First-principles data

[r²SCAN] a-InGaZnO4 cooled at a rate of 270 × 10¹² K/s, O atom (bonded to 2 In and 2 Ga; 3.11 Å from the defect) at an O vacancy (charge +2; the missing O was bonded to 1 In, 1 Ga and 2 Zn; nearest metals Zn at 1.6 Å, In at 2.3 Å, Zn at 2.3 Å, Ga at 2.7 Å and In at 3.4 Å) (remark: such values missed their lab check; a learned potential made the glass; the sign means little, as η is near 1): quadrupole coupling C_Q of ¹⁷O = 1.83 MHz, field-gradient asymmetry η = 0.92